Calculated properties

| Formula | Case | Theory | Remark | Shortest cell edge in the pseudocubic setting [Å] | Intermediate axis length of the pseudocubic unit cell [Å] | Maximum pseudocubic lattice parameter [Å] |
|---|---|---|---|---|---|---|
| HfO2 in the tetragonal P42/nmc structure with Sc replacing 6.25% of the cations, charge-balanced by vacancies on 1.56% of the O sites | epitaxially strained to the (111) plane of the polar phase at -3% biaxial strain, in its own lowest-energy orientation, single Hf30Sc2O63 SQS | PBEsol | not checked against measurements; the tetragonal cell is distorted, and is tetragonal only on average | 5.104 | 5.107 | 5.237 |